crystal  space group  case  functional  remark  result
GaAsSb (56.25% Sb)/InAlAs (12.5% In) heterostructure on In0.125Al0.875As(001)  -  -  HSE06 + SOC  -  conduction band lineup (In0.125Al0.875As measured from GaAs0.4375Sb0.5625) 0.0132 eV; valence band lineup (GaAs0.4375Sb0.5625 measured from In0.125Al0.875As) 1.15 eV; calculated Eg(GaAs0.4375Sb0.5625) 0.786 eV; calculated Eg(In0.125Al0.875As) 1.95 eV
β-Al0.75In0.25GaO3/β-Al1.5In0.25Ga0.25O3 heterostructure on β-Al1.5In0.5O3(001)  -  -  a dielectric-dependent hybrid + SOC  -  conduction band lineup (β-Al1.5In0.25Ga0.25O3 measured from β-Al0.75In0.25GaO3) 0.425 eV; calculated Eg(β-Al0.75In0.25GaO3) 5.49 eV; calculated Eg(β-Al1.5In0.25Ga0.25O3) 6.21 eV
TaN(10-10) [P-62m]/Ga2AsP(112) [zincblende (110)] Schottky contact, fit 4  -  -  r2SCAN+rVV10 with HSE06 band edges  this method failed a lab check: a barrier's change between two metals on one substrate  electron barrier height 0.977 eV; hole barrier height 0.783 eV
interface between NiGe and Si(001)  -  -  r2SCAN  -  γ_int 0.811 J m⁻²
I4/mmm Y2BiO2(001) on Imma Zn2SnO4(001) [spinel (100)]  -  -  r2SCAN+rVV10  this method failed a lab check: work of separation  interface separation energy 2.67 J m⁻²
hexagonal NbN(10-10)/Na2Te(110) Schottky contact  -  -  r2SCAN+rVV10 with HSE06 band edges  this method failed a lab check: a barrier's change between two metals on one substrate  electron barrier height 1.09 eV; hole barrier height 1.63 eV
MgCl2(0001) on a CuBSe2(101) substrate  -  -  r2SCAN+rVV10 with HSE06 band edges  -  valence band lineup (MgCl2 measured from CuBSe2) -3.82 eV; conduction band lineup (MgCl2 measured from CuBSe2) 0.835 eV
Hf3SiC2  No. 194  compare: mixture  LDA  -  V_LDA 13.92 Å^3/atom; LDA-calculated formation enthalpy ΔHf at 0 K -0.945 eV per atom
film of Mo(100) on Pd2B(010)  -  -  r2SCAN+rVV10  -  interface separation energy 3.81 J m⁻²; shortest interatomic distance across the interface 2.30 angstrom; contact potential difference V_CPD -0.712 eV
Nb(110) on a baddeleyite-type ZrO2(001) substrate  -  -  r2SCAN+rVV10  -  interface spacing 1.42 angstrom
TiSi2(010) [Cmcm]/InF3(01-12) Schottky contact, fit 4  -  -  r2SCAN+rVV10 with HSE06 band edges  this method failed a lab check: a barrier's change between two metals on one substrate  electron barrier height 0.234 eV; hole barrier height 6.20 eV
film of TiAl3(101) on Pt2Si(101)  -  -  r2SCAN+rVV10  -  interface separation energy 3.63 J m⁻²; shortest interatomic distance across the interface 2.37 angstrom; contact potential difference V_CPD -0.574 eV